Calculated properties

Task: estimate the r2SCAN result for an In atom (bonded to 5 O at 2.01 to 2.27 Å) in amorphous In-Ga-Zn oxide (In:Ga:Zn = 2:1:1) (defect-free, quenched sample 5) (remark: such values missed their lab check, which had only other elements; a learned potential made the glass).
Answer: quadrupole coupling constant C_Q of ¹¹⁵In -309 MHz and quadrupolar asymmetry 0.39

Q: What does rev-vdW-DF2 give for RuCp2 adsorbed on bare TiN(111), ending in Ti (adsorbed as the whole molecule, 1.08 per square nanometre) (remark: the same calculation in r2SCAN+rVV10 missed its lab check; partly dissociated, with a bond stretched by over 18%; at best metastable, as a reacted form is lower in r2SCAN+rVV10)?
A: The E_slab+ads − E_slab − E_ads,free is -4.45 eV.

Task: estimate the transition-state theory on rev-vdW-DF2//r2SCAN+rVV10 result for the reaction [C5H9O2]* + Ru(tmm)(CO)3 → [C5H9O2]Ru(tmm)(CO)2* + CO (Ru(tmm)(CO)3 = tricarbonyl(trimethylenemethane)ruthenium) at a full inhibitor layer of pivalic acid (bound by tBuCOOH + OH* → C5H9O2* + H2O; 0.7 per nm²) on methylated amorphous SiO₂ with 2.8 × 10¹⁴ Si-CH₃/cm² and 1.4 × 10¹⁴ OH/cm² (SiOCH model) (1.45 nm² slab cell, gas phase at 10 Pa) (remark: not checked against measurements; an unconfirmed saddle; one patch of a glass that a learned potential made; the slab may have a lower form; with estimated vibrations).
Answer: common logarithm of the net per-site reaction rate in s⁻¹ at 150 °C, competition from other reactions ignored -21.8, common logarithm of the net per-site reaction rate in s⁻¹ at 250 °C, competition from other reactions ignored -17.7 and common logarithm of the net per-site reaction rate in s⁻¹ at 350 °C, competition from other reactions ignored -15.0

Task: estimate the transition-state theory on rev-vdW-DF2//r2SCAN+rVV10 result for the reaction NiCp2 → Ni(C5H5)* + C5H5* (NiCp2 = bis(cyclopentadienyl)nickel) on bare Ru(0001) slab (1.01 nm² slab cell, gas phase at 10 Pa) (remark: this method missed its lab check on sticking probabilities; a higher saddle may lie on the way; crowded by its periodic images; the adsorbed molecule has a nearly broken bond; the product can fall back, so it assumes a further step that takes 1 s; with estimated vibrations).
Answer: common logarithm of the net per-site reaction rate in s⁻¹ at 150 °C, competition from other reactions ignored 3.6, common logarithm of the net per-site reaction rate in s⁻¹ at 250 °C, competition from other reactions ignored 2.8, common logarithm of the net per-site reaction rate in s⁻¹ at 350 °C, competition from other reactions ignored 2.2 and common logarithm of the net per-site reaction rate in s⁻¹ at 450 °C, competition from other reactions ignored 1.7

Task: estimate the TASK result for hydrogen interstitial close to the amorphous Al₂O₃/amorphous SiO₂ interface (1.5 Å from interface 2 in a-SiO₂, bonded to 1 O for q = +1 and to 1 Al for q = -1) (remark: one site in one model; shallow levels aren't counted).
Answer: stable charge state at the a-Al₂O₃ VBM 1 e and equilibrium defect charge in the n-type limit, EF = EC of amorphous Al₂O₃ -1 e

Q: What does B2GP-PLYP-D3(BJ)//ωB97X-D3(BJ) give for the gas-phase dissociative electron attachment e⁻ + VO(OMe) → V(OMe)⁻ + O (remark: not checked against measurements)?
A: The thermodynamic energy threshold E_thr at 0 K is 6.02 eV.

Q: What does HSE06 ΔSCF on r2SCAN+rVV10 geometries give for a surface Ga atom (bonded to 3 O, and to N of the adsorbate; 1.9 Å below the adsorbate-free surface's top heavy atom) beside reacted ZrCp(NMe2)3 (split into C9H17N2Zr (on O and Zn) and C2H6N (on Ga)) on bare amorphous InGaZnO4 (coverage 0.86 per nm²) (remark: its lab check passed, but had no case like this; one small patch, and a learned potential made the glass; its calibration, in a metal, may not carry over; other products may be lower)?
A: The Ga 2p3/2 binding energy (referenced to the vacuum level of the adsorbate-free surface, calibrated to one measured line) is 1122.90 eV.

Task: estimate the HISS result for a regular Si-Si bond with added H near the interface of SiO2 on Si(001) (0.2 Å into the amorphous SiO2 from interface 2) (remark: one site in one model; a metastable level in HSE06; the passivant doesn't stay bonded at the defect; the defect moves or rebonds away from this site; the same calculation in HSE06 missed its lab check).
Answer: +1/0 CTL with respect to the VBM of Si 0.93 eV and 0/-1 CTL with respect to the VBM of Si 1.22 eV

Task: estimate the harmonic transition-state theory on RPBE//rev-vdW-DF2 result for the reaction CO2* → CO* + O* on Al/Ni-terminated NiAl(110) precovered with 4.3 CO per nm² (A = 0.94 nm²) (remark: the saddle is mainly another motion than the bond's breaking).
Answer: log10 of the site-normalized backward rate constant in s⁻¹ at unit coverages, 300 °C -0.2

Task: estimate the rev-vdW-DF2//r2SCAN+rVV10 result for the reaction Si-H* + HfCl4 → Si-Cl* + HfHCl3 on 4H-SiC(0001) surface with each outermost Si atom capped by a single H (supercell area of 0.98 nm²) (remark: r2SCAN+rVV10 missed its lab check on barriers; on the hexagonally stacked one of this polytype's two terraces).
Answer: activation barrier from the adsorbed state 1.58 eV and ETS relative to the separated reactants 1.28 eV

Q: What does r2SCAN+rVV10 give for anatase-structured TiO₂ ((112)-oriented film under +1% biaxial strain, space group C2/c) (remark: not checked against measurements)?
A: The oxygen character of the valence-band-edge states is 0.98 and the titanium character of the conduction-band-edge states is 0.98.

Task: estimate the r2SCAN with semicore states result for an In atom (bonded to 5 O at 2.08 to 2.21 Å) (the 2nd highest in coupling of 3 such) in a-In₂O₃ (pristine, quenched model 1) (remark: such values missed their lab check, which had only other elements; a learned potential made the glass).
Answer: quadrupole coupling constant C_Q of ¹¹⁵In 171 MHz

Task: estimate the HSE06+rVV10 on r2SCAN+rVV10 geometries result for one K adatom on free-standing monolayer 1H-MoS₂ with a 21.8° pentagon-heptagon tilt boundary containing Mo-Mo bonds (remark: the same calculation in r2SCAN+rVV10 missed its lab check).
Answer: −ΔE_ads at the most stable site, relative to the free atom 3.51 eV, transition-state energy relative to the isolated atom, for passage through the sheet 3.95 eV, energy change from an adatom on the pristine sheet to the most stable site -1.59 eV and energy relative to an adatom on the pristine sheet at the transition state for passing through 5.86 eV

Task: estimate the ωB97M-V//ωB97X-D3(BJ) result for the gas-phase dissociation ZnCl(OtBu)⁻ → ZnCl + OtBu⁻ (remark: not checked against measurements).
Answer: dissociation energy at 0 K 2.61 eV

Q: What does ωB97M-V//ωB97X-D3(BJ) give for the vapor-phase conversion of Pt(CH₃)₂(CO)₂ into PtH(CH₃)₂Cl(CO)₂ via HCl oxidative addition?
A: The quantum tunnelling correction factor at 100 °C from the Eckart model for the highest transition state is 1.6, the quantum tunnelling correction factor at 200 °C from the Eckart model for the highest transition state is 1.3, the quantum tunnelling correction factor at 300 °C from the Eckart model for the highest transition state is 1.2 and the quantum tunnelling correction factor at 400 °C from the Eckart model for the highest transition state is 1.2.

Q: What does LAK give for an O vacancy in a stack of monoclinic HfO2(010) between TiN(001) electrodes with 3.7 more O per nm² (4.7 Å from the electrode's outer plane at interface 2, in the monoclinic HfO2, at a site bonded to 3 Hf, 9.4×10¹³ per cm²) (remark: one site in one model; only metastable here)?
A: The charge state at the electrode Fermi level is 1 e and the change in the electrode's Bader electron count caused by the defect is 0.55.

Q: What does ωB97X-D3(BJ) give for gaseous SiHFCl2⁻ (doublet, anion of: dichlorofluorosilane)?
A: The net Hirshfeld charge on the Si atom is 0.14 e, the net Hirshfeld charge on the H atom is -0.11 e, the net Hirshfeld charge on the F atom is -0.26 e, the partial charge per Cl atom (Hirshfeld) is -0.39 e, the unpaired spin population on silicon from Hirshfeld analysis is 0.60 and the unpaired spin population on hydrogen from Hirshfeld analysis is 0.04.

Q: What does RPBE on rescaled rev-vdW-DF2 geometries give for Ti substituting for one Co atom at a depth of 0.2 Å in Al/Co-terminated CoAl(110) (remark: the same calculation in rev-vdW-DF2 missed its lab check on pure metals)?
A: The formation energy of substitutional Ti on the Co site, referenced to solid Ti and ferromagnetic solid Co is 0.52 eV and the ΔE_seg (this site minus the equivalent site at 4.1 Å depth) is -1.02 eV.

Q: What does rev-vdW-DF2 give for 2% biaxially compressed free-standing ML 2H-WSe₂ containing one O_Se defect?
A: The ground-state charge for electron chemical potential at midgap is 0.00 e.

Q: What does PBEsol on r2SCAN geometries give for vacancy-mediated sodium diffusion in Al₂Cu (I4/mcm, tetragonal) (substitutional on the Al site, paired with an Al vacancy, chemical potentials limited by the elemental phases or spontaneous vacancy formation, competing compounds neglected) (remark: the same calculation in r2SCAN missed its lab check; an upper bound; diffusion in real samples may be far faster)?
A: The activation energy for diffusion including vacancy formation in the copper-rich limit is 1.68 eV and the activation energy for diffusion including vacancy formation in the aluminum-rich limit is 1.94 eV.

Task: estimate the harmonic transition-state theory on optB88-vdW//rev-vdW-DF2 result for CuCl* + H* -> Cu* + HCl* on copper(111) (remark: the same calculation in rev-vdW-DF2 missed its lab check on barriers; only an estimate, as no saddle converged).
Answer: log10 of the forward rate constant in s⁻¹ at 200 °C, per site at unit coverages 2.1, log10 of the forward rate constant in s⁻¹ at 300 °C, per site at unit coverages 4.3, log10 of the forward rate constant in s⁻¹ at 400 °C, per site at unit coverages 5.8 and log10 of the site-normalized backward rate constant in s⁻¹ at unit coverages, 300 °C 12.4

Task: estimate the PBEsol result for silicon replacing rhodium at the pure edge (1/2)⟨110⟩ dislocation in Rh (Fm3̄m, cubic) (dislocation with b = 1/2⟨110⟩ lying along ⟨112⟩ in the (111) slip plane, defect–image distance 9.3 Å along the line) (remark: the same calculation in r2SCAN missed its lab check in other metals).
Answer: dislocation binding energy Eb (Eb > 0 means attraction) 0.63 eV

Task: estimate the rev-vdW-DF2 result for a CH₂CHCH₂ overlayer on the Si-terminated (011) face of PtSi (b < a < c axis setting) (A = 1.58 nm²) (remark: the surface itself rearranges; a forced packing, past saturation).
Answer: eΦ at an adsorbate coverage of 8.2 per nm² 4.03 eV, mean Bader partial charge summed over each adsorbate, at 8.2 adsorbates per square nanometer -0.51 e, eΦ at an adsorbate coverage of 8.9 per nm² 3.86 eV and mean Bader partial charge summed over each adsorbate, at 8.9 adsorbates per square nanometer -0.49 e

Task: estimate the r2SCAN+rVV10//rev-vdW-DF2 result for the reaction Ta((CH3)3CN)(N(CH3)2)2(NH2)* + H* → Ta((CH3)3CN)(N(CH3)2)(NH2)* + HN(CH3)2* on N-terminated ε-TaN(10-11) (remark: this method puts whole depositions too far uphill).
Answer: reaction energy for separately adsorbed reactants and products -0.40 eV